Within r2SCAN on r2SCAN+rVV10 geometries, a surface Hf atom (bonded to 6 O, and to Cl of the adsorbate; 1.6 Å below the adsorbate-free surface's top heavy atom; one of 2 alike) beside the adsorbed product of the step O-H* + Si(nPr)Cl3 → O-Si(nPr)Cl2* + HCl on hydroxylated monoclinic HfO2(-111) surface (2.3 terminal OH/nm², 2.3 bridging OH/nm²) (coverage 0.76 per nm²) (remark: the product may have lower forms) is found to have an initial-state Bader charge of Hf (no core hole) of 2.64 e and a Bader atomic charge q(Hf) in the core-hole final state, hole charge counted of 2.77 e.